Computed values

Calculations on B2AsP (I-42d, tetragonal) with the RPA on formation and cohesion (on r2SCAN's orbitals) yield an E_f (RPA) of -0.33 eV per atom and a RPA atomization energy per atom of 4.67 eV per atom.
Calculations on yttrium iron silicide (YFeSi) (Pnma, orthorhombic) with DFT (PBEsol) yield a heat of formation of -0.63 eV per atom.
With r2SCAN meta-GGA, we obtain for Co2RhGa4 (I4/mmm) a magnetic moment per atom of 0.00 μ_B/atom.
Calculations on cadmium scandium oxide (Cd2Sc2O5) (Cm, monoclinic) with r2SCAN meta-GGA yield an atomic volume of 13.0 Å3/atom.